* BaSbO3 (C2/m, monoclinic): DFT-PBEsol energy of formation -2.10 eV/atom
* MoNCl3 (P-1, triclinic), neutral chlorine vacancy (site 4 of 6), relative to the pure elements, supercell of 40 atoms: r2SCAN+rVV10 defect formation energy 1.92 eV
* double perovskite BiLuBa2O6, neutral barium vacancy, cell size N_atoms = 30: DFT-HSE06 net spin moment of the cell 2 μB
* Ga4Co2Zr3 (P-6, hexagonal), iridium substituting for cobalt (next to 3 Ga and 6 Zr), site fraction 1/6: r2SCAN+rVV10 substitution energy -1.11 eV